DFT results

According to ωB97M-V//ωB97X-D3(BJ), gaseous W(HCOO)(OH)Cl2 (remark: the singlet is spin-contaminated, so the true gap may be twice this; strong spin-orbit coupling is left out) has an E(singlet) − E(triplet) of 32.4 kJ mol⁻¹.
According to r2SCAN-D4//ωB97X-D3(BJ), gaseous NiH(acac) (acac: acetylacetonate) (remark: the singlet is spin-contaminated, so the true gap may be twice this) has an E(singlet) − E(triplet) of 25.6 kJ mol⁻¹.
According to r2SCAN-D4//ωB97X-D3(BJ), gaseous Ir(C2H5)Cl2 (remark: a species has a lower, rearranged form; strong spin-orbit coupling is left out) has an E(singlet) − E(triplet) of 24.4 kJ mol⁻¹.
At the PBE0-D3(BJ)//ωB97X-D3(BJ) level, gaseous CoH(CO)2 (remark: the singlet is spin-contaminated, so the true gap may be twice this) shows an E(singlet) − E(triplet) of 39.0 kJ mol⁻¹.